First-principles data

## hexagonal Au2InGa2 (P6_3/mmc), Vac_{In}⁰ center, supercell of 30 atoms
r²SCAN results
electronic density of states near the Fermi level (within about 0.4 eV): 0.366 states/eV per atom